Simulation summary

gas-phase formation of WO(CH<sub>3</sub>)F<sub>3</sub> and Al(CH<sub>3</sub>)<sub>2</sub>F from WOF<sub>4</sub> and Al(CH<sub>3</sub>)<sub>3</sub> via ligand exchange
functional: r2SCAN-D4//ωB97X-D3(BJ)
remark: not checked against measurements
reaction enthalpy at 298 K: -57.2 kJ/mol

gas-phase reaction Zr(NEt2)4 → ZrH(NEt2)3 + EtN=CHMe
functional: ωB97M-V//PBE0-D3(BJ)
remark: not checked against measurements
reaction enthalpy at 298 K: 160.9 kJ/mol
Gibbs energy of reaction at 298 K and 1 bar: 104 kJ/mol
Gibbs energy of reaction at 500 K and 1 bar: 61 kJ/mol
Gibbs energy of reaction at 700 K and 1 bar: 19 kJ/mol

gas-phase reaction Bi(NEtMe)3 + NH3 → Bi(NH2)(NEtMe)2 + HNEtMe
functional: ωB97M-V//PBE0-D3(BJ)
remark: not checked against measurements
reaction enthalpy at 298 K: 4.9 kJ/mol
Gibbs energy of reaction at 298 K and 1 bar: -7 kJ/mol
Gibbs energy of reaction at 500 K and 1 bar: -17 kJ/mol
Gibbs energy of reaction at 700 K and 1 bar: -27 kJ/mol

gas-phase reaction BHF2 → BF + HF
functional: CCSD(T)//PBE0-D3(BJ)
remark: not checked against measurements
reaction enthalpy at 298 K: 348.1 kJ/mol

the gas-phase ligand exchange IrCl(CO)3 + AlH3 → IrH(CO)3 + AlH2Cl
functional: PBE0-D3(BJ)//ωB97X-D3(BJ)
remark: not checked against measurements
reaction enthalpy at 298 K: -95.6 kJ/mol

gas-phase oxidative addition Rh(C2H4)Cp + Si2H6 → Rh(C2H4)(SiH3)2Cp
functional: PBE0-D3(BJ)//ωB97X-D3(BJ)
remark: the same calculation in ωB97M-V missed its lab check on transition metals' reaction enthalpies
reaction enthalpy at 298 K: -224.4 kJ/mol

gas-phase reaction GaH2Br → GaH + HBr
functional: r2SCAN-D4//PBE0-D3(BJ)
remark: not checked against measurements
reaction enthalpy at 298 K: 210.0 kJ/mol

gas-phase reaction InMe2(dmp) + NH3 → InMe(NH2)(dmp) + CH4, dmp: 3-dimethylaminopropyl
functional: r2SCAN-D4//PBE0-D3(BJ)
remark: not checked against measurements
reaction enthalpy at 298 K: -43.7 kJ/mol

gas-phase reaction Ir(iPr-amd)(CO)2 + NH3 → Ir(NH2)(CO)2 + HiPr-amd, iPr-amd: N,N'-diisopropylacetamidinato
functional: ωB97M(2)//PBE0-D3(BJ)
remark: not checked against measurements
reaction enthalpy at 298 K: 146.8 kJ/mol

gas-phase reaction PtF4 → PtF3 + F
functional: rev-vdW-DF2//PBE0-D3(BJ)
remark: not checked against measurements; spin-orbit coupling is treated only roughly
reaction enthalpy at 298 K: 358.7 kJ/mol

gas-phase reaction Ir(allyl)(cod) + NH3 → Ir(NH2)(cod) + propene, cod: 1,5-cyclooctadiene
functional: ωB97M-V//PBE0-D3(BJ)
remark: not checked against measurements; a species has a lower, rearranged form
reaction enthalpy at 298 K: 108.8 kJ/mol
Gibbs energy of reaction at 298 K and 1 bar: 95 kJ/mol
Gibbs energy of reaction at 500 K and 1 bar: 86 kJ/mol
Gibbs energy of reaction at 700 K and 1 bar: 78 kJ/mol

gas-phase reaction SiClI3 → SiClI2 + I
functional: PBE0-D3(BJ)
reaction enthalpy at 298 K: 271.9 kJ/mol
reaction entropy at 298 K and 1 bar: 150 J/(mol K)